Calculated properties

W₂SSeTe₂ (P3m1), at 2 GPa by r²SCAN+rVV10 → electron band mass 0.46 m₀
ordered AlP₀.₇₅As₀.₂₅ (Amm2), [010] axis strained uniaxially by -1.2% by r²SCAN → electron band mass 0.31 m₀